Calculated properties

Sn5Se5S(100) surface (space group No. 12), 12.2 Å film; HSE06; calculated band gap: 0.00 eV